Computed values

compound; symmetry; case; theory; energy relative to the unstrained structure [meV/atom]; stress along the uniaxial loading direction (positive for tension) [GPa]
Ga6AlP2As5; R3m; -2% uniaxial strain along [0001]; GFN1-xTB (tight binding); 2.903; -2.031
Ti2Zr2HfN5; #166; [0001] axis strained uniaxially by +1%; PET-OMAD-S (machine-learned potential); 0.845; 2.618